At the r2SCAN+rVV10 level, trigonal GeBi₄Te₇ [#164] (remark: without LO-TO splitting) shows a highest-frequency Γ mode without LO–TO splitting of 152 cm⁻¹.
According to PET-OMat-S (machine-learned potential), trigonal ordered HgSi₀.₂₅Ge₀.₇₅Te [#156] (-2.25% biaxial strain in the (0001) plane, other dimensions held) (remark: without LO-TO splitting) has a highest-frequency Γ mode without LO–TO splitting of 223 cm⁻¹.
At the DFT-PBEsol level, trigonal LiAlO₂ [#156] shows a density of 3.144 g/cm³, a mean nearest-neighbour distance of 1.890 angstrom, a cell parameter a of 2.835 angstrom, a unit cell dimension c of 5.002 angstrom and an average distance from the Al site to its 6 nearest neighbors of 1.926 angstrom. In experiments on LiAlO2 (phase not stated), the density is 2.55 g/cm³.
At the MACE-MPA-0 (machine-learned potential) level, hexagonal ScHfC₂ [#194] shows a Voigt–Reuss–Hill shear modulus of 113.2 GPa, a Hill Young's modulus EH of 286.7 GPa, an elastic stiffness coefficient c11 of 401.0 GPa, an elastic stiffness coefficient c12 of 125.2 GPa, an elastic stiffness coefficient c13 of 126.3 GPa and an elastic stiffness coefficient c33 of 299.8 GPa.
At the DFT-PBEsol level, ZrRuNiZn [Pmmm] shows a K0 of 182 GPa.
At the DFT-PBEsol level, CuInSn [P42/mmc] shows a mean atomic volume of 21.0 A^3/atom.
According to DFT (LDA), RhAl3 [Cmcm] has a mean atomic volume of 14.2 A^3/atom.
According to optPBE-vdW, orthorhombic CsCuSe [#63] (+2.4% uniaxial strain along [100]) (remark: without LO-TO splitting) has a highest-frequency Γ mode without LO–TO splitting of 313 cm⁻¹.
According to PET-OMat-S (machine-learned potential), ZrNbFe2 [P4/mmm] has a mean atomic volume of 15.3 A^3/atom.
At the MS1 level, W2TiS5Te [Cm] (remark: doubtful: it includes the strain energy of another functional's geometry) shows a formation energy per atom of -0.76 eV/atom.
At the PBEsol+D3(BJ)-ATM+SOC level, NaAgPo [P4/nmm] shows a K0 of 34 GPa.
According to rVV10, rhombohedral SrBi₂O₄ [#166] has a mean atomic volume of 19.8 A^3/atom.
At the DFT-r2SCAN level, tetragonal LaPtGe [#109] shows a bulk resistivity × MFP, c direction of 31.09 10⁻¹⁶ Ω m².
At the r2SCAN+rVV10 level, cubic TiMn₂Ga [#225] (remark: doubtful) shows a mean atomic volume of 14.0 A^3/atom.
According to DFT-HSE06, tetragonal ordered Ba₀.₅Sr₀.₅WO₄ [#82] has a formation energy per atom of -2.68 eV/atom.
At the DFT-HSE06 level, monoclinic RbK₂TlBr₄ [#10] shows a calculated band gap of 4.68 eV.
At the HISS level, monoclinic V₃Zn₆Al₂Ga [#12] (at 8 GPa) shows a mean atomic volume of 13.0 A^3/atom.
At the DFT-HSE06 level, CuZn6 [Fm-3m] (remark: doubtful: it includes the strain energy of another functional's geometry) shows a formation energy per atom of 0.07 eV/atom.
At the r2SCAN+rVV10 level, orthorhombic GaAl₂P₂Sb [#44] shows a calculated band gap of 1.04 eV.
According to optB88-vdW, HfSnS2Te2 [P3m1] (remark: without LO-TO splitting) has a highest-frequency Γ mode without LO–TO splitting of 280 cm⁻¹.
According to DFT-PBEsol, orthorhombic MgS [#59] has a K0 of 42 GPa. Measurements on MgS (Fm-3m) find a bulk modulus of 78.9 GPa.
According to MACE-MPA-0 (machine-learned potential), tetragonal Sn₂C₃ [#119] has a formation energy per atom of 1.12 eV/atom.
At the SevenNet-l3i5+D3(BJ) (machine-learned potential) level, tetragonal TiGeO₄ [#88] shows a mean atomic volume of 9.7 A^3/atom.
At the DFT-PBEsol level, trigonal RbLiGeF₆ [#149] shows a static dielectric constant κ of 5.2.
According to DFT-PBEsol, orthorhombic CoRh [#38] (on the lattice of FeCo) (remark: doubtful) has a D(E) averaged from about 0.2 eV below to about 0.2 eV above EF of 1.511 states/eV per atom and a highest spin moment of any atom of 0.730 Bohr magnetons.
According to HISS+SOC, monoclinic CoAuBi₃ [#11] (+2% biaxial strain in the (001) plane, other dimensions held) has a D(E) averaged from about 0.2 eV below to about 0.2 eV above EF of 0.310 states/eV per atom.
According to rMGGAC, rhombohedral Ir [#166] has a D(E) averaged from about 0.2 eV below to about 0.2 eV above EF of 1.027 states/eV per atom and a Fermi-surface average of vF of 5.432 10⁵ m/s.
At the optB88-vdW level, rhombohedral RuAlCl₆ [#166] (remark: not the ground state) shows a highest spin moment of any atom of 0.754 Bohr magnetons.
At the vdW-DF3-opt1 level, Rb4SeTe [R-3m] (-1.2% biaxial strain in the (11-20) plane) shows an energy relative to the unstrained structure of 0.946 meV/atom and a mean in-plane stress (negative in compression) of -0.276 GPa.
According to r2SCAN+D4, cubic Mg₂SiO₄ [#227] (+3% biaxial strain in the (110) plane, other dimensions held) has an energy relative to the unstrained structure of 23.23 meV/atom and a mean in-plane stress (negative in compression) of 12.49 GPa.
According to DFT (LDA), tetragonal MgPtPd₂ [#123] (+2% biaxial strain in the (001) plane) has a calculated band gap of 0.00 eV.
At the DFT-r2SCAN level, monoclinic NaAl₂S₃I [#8] (-1.5% biaxial strain in the (001) plane) (remark: without LO-TO splitting) shows a highest-frequency Γ mode without LO–TO splitting of 494 cm⁻¹.